With r2SCAN, we obtain for intermetallic Hf6TaSn (Pm-3) an avg. Bader vol. (Hf) of 19.2 Å3, an avg. Bader vol. (Ta) of 27.9 Å3 and an avg. Bader vol. (Sn) of 29.1 Å3.